DFT results

AlN, Ca–C defect pair (Ca_Al–C_N), charge -1, spin 1/2, about C3v symmetry, nucleus: Al with 4 N at 1.90 to 1.93 Å, 2.67 Å from the atom with the most spin
functional: r2SCAN on HSE06 geometries
quadrupole coupling eQVzz/h of ²⁷Al: 4.04 MHz
net spin on the atom (in its Voronoi cell): 0.010 electrons

α-Al2O3 in R-3c, rhombohedral, Si–Si defect pair (Si_Al–Si_Al), charge -1, spin 1/2, about C3 symmetry, nucleus: Al with 6 O at 1.84 to 2.01 Å, 4.37 Å from the atom with the most spin, mean of 3 alike
functional: r2SCAN on HSE06 geometries
remark: this charge is never the stable one
quadrupole coupling eQVzz/h of ²⁷Al: 2.95 MHz
net spin on the atom (in its Voronoi cell): 0.003 electrons

HfZrO4 in Pc, monoclinic, Al–Al defect pair (Al_Hf–Al_Hf), polar orthorhombic phase, Hf and Zr in alternate (001) planes, charge -1, spin 1/2, about C1 symmetry, nucleus: Al with 5 O at 1.86 to 2.21 Å, part of the defect, 2.75 Å from the atom with the most spin
functional: r2SCAN on HSE06 geometries
remark: this charge is never the stable one
quadrupole coupling eQVzz/h of ²⁷Al: 6.49 MHz
net spin on the atom (in its Voronoi cell): -0.002 electrons

monoclinic HfO2 in P21/c, monoclinic, Nb–Al defect pair (Nb_Hf–Al_Hf), charge +1, spin 1/2, about C1 symmetry, nucleus: Al with 6 O at 1.84 to 2.09 Å, part of the defect, 2.07 Å from the atom with the most spin
functional: r2SCAN on HSE06 geometries
remark: a lower, rearranged state exists; the sign means little, as η is near 1
quadrupole coupling eQVzz/h of ²⁷Al: -5.61 MHz